Computed values

LDA predicts that wurtzite-type GaN with lutetium substituted on 16.7% of the cation sites ((0001) epitaxial film, 0% biaxial strain, alloy modeled by one Ga40Lu8N48 SQS) (remark: the same calculation in r2SCAN+rVV10 missed its lab check) has a high-frequency relative permittivity ε∞ perpendicular to c of 5.99 and an extraordinary component of the high-frequency dielectric tensor, E ∥ c of 6.14.
PBEsol on r2SCAN geometries predicts that amorphous Si3N4 with one added Rh atom (averaged over the lowest-energy site in each cell) (remark: not checked against measurements; a learned potential made the glass; the guest binds to a flaw of the glass in some cells; this method may prefer other sites) has a (+/−) CTL above the VBM of 1.32 eV.
rev-vdW-DF2 gives *CCO → *C2 + *O on Ru(0001) predosed with oxygen to 13.8 atoms nm⁻² (1.02 nm² surface supercell) a breaking C-O bond distance at the TS of 1.85 Å, a transition-state imaginary-mode wavenumber with immobile slab atoms, sign dropped of 476 cm-1, a total net Bader charge of the adsorbed species in the TS geometry of -0.97 e and a ZPE correction to Ea,fwd of -0.10 eV.
ωB97X-D3(BJ) gives the pre-reaction complex of the gas-phase protolysis TiF4 + CH3CH(CH3)OH → Ti(CH3CH(CH3)O)F3 + HF (total electron spin 0) a S_rel (298 K, 1 bar, separated reactants as zero) of -151.7 J/(mol K) and a Hirshfeld fragment charge (first reactant) of -0.25 e.